Calculations on Co₂RuZnN (P4/mmm) with r²SCAN yield a mean Bader basin volume (Co) of 10.7 Å³, a mean Bader basin volume (Ru) of 14.9 Å³, a mean Bader basin volume (Zn) of 11.8 Å³ and a mean Bader basin volume (N) of 7.5 Å³.